α-cristobalite SiO2(101) with 4.9 single silanols per nm², C atom (in a molecule with no bond to the surface; bonded to 3 H and Hf) of intact adsorbed Hf(MeCp)2Me(OMe), coverage 0.61 per nm²; HSE06 ΔSCF on r²SCAN+rVV10 geometries (remark: its lab check passed, but had no case like this); C 1s binding energy (referenced to the vacuum level of the adsorbate-free surface, calibrated to one measured line) 288.52 eV